Simulation summary

With r2SCAN, we obtain for Ba2Pt3CuSn4 (P-4m2) a mean Bader charge (Ba) of 1.29 e, a mean Bader charge (Pt) of -1.27 e, a mean Bader charge (Cu) of -0.24 e and a mean Bader charge (Sn) of 0.37 e.